Simulation summary

With PBEsol on r2SCAN+rVV10 geometries, we obtain for B1 MgO with 2 substitutional Be on the Mg sublattice per 16-formula-unit supercell ((111) layer, ε_biaxial = +2%, one quasi-random configuration, SG P1, pseudocubic setting with a ≤ b ≤ c) (remark: not checked against measurements) a mean Born effective charge of O along a of -1.97 e, a mean Born effective charge of O along b of -1.97 e and a mean Born effective charge of O along c of -1.97 e. Calculations on BaTiO3 (perovskite) with vacancy concentrations of 1/8 V_Ti and 2/8 V_O per formula unit (lowest-energy configuration found, zero stress, space group Cm, pseudocubic axes with a ≤ b ≤ c) with PBEsol on r2SCAN+rVV10 geometries (remark: not checked against measurements) yield a mean Born effective charge of O along a of -2.84 e, a mean Born effective charge of O along b of -2.84 e and a mean Born effective charge of O along c of -2.70 e. Calculations on rutile TiO2 with 1 Ti replaced by Mg and 1 oxygen vacancy in a supercell of 8 formula units (epitaxial (001) film at a biaxial strain of 0%, most stable of the arrangements tested, Cm phase, in the ideal rutile frame with a ≤ b) with PBEsol on r2SCAN+rVV10 geometries (remark: not checked against measurements) yield a mean Born effective charge of O along a of -2.72 e, a mean Born effective charge of O along b of -2.72 e and a mean Born effective charge of O along c of -3.15 e. With PBEsol on r2SCAN+rVV10 geometries, we obtain for perovskite SrTiO3 with 2 N substituting for O and 1 O vacancy per 4 formula units (lowest-energy configuration found, zero stress, space group P1, pseudocubic axes with a ≤ b ≤ c) (remark: not checked against measurements) a mean Born effective charge of O along a of -3.40 e, a mean Born effective charge of O along b of -3.00 e, a mean Born effective charge of O along c of -2.65 e, a mean Born effective charge of N along a of -1.91 e, a mean Born effective charge of N along b of -3.67 e and a mean Born effective charge of N along c of -4.26 e. Calculations on perovskite BaZrO3 ((110) film at 0% biaxial strain, space group C2/c, pseudocubic axes a ≤ b) with PBEsol on r2SCAN+rVV10 geometries (remark: not checked against measurements; its symmetry isn't settled) yield a mean Born effective charge of O along a of -2.95 e, a mean Born effective charge of O along b of -2.96 e and a mean Born effective charge of O along c of -2.95 e. Calculations on RP Ba2ZrO4 ((001) epilayer, biaxial strain +2%, SG P42/ncm, ideal R-P axes, a ≤ b) with PBEsol on r2SCAN+rVV10 geometries (remark: not checked against measurements) yield a mean Born effective charge of O along a of -2.70 e, a mean Born effective charge of O along b of -2.70 e and a mean Born effective charge of O along c of -2.85 e.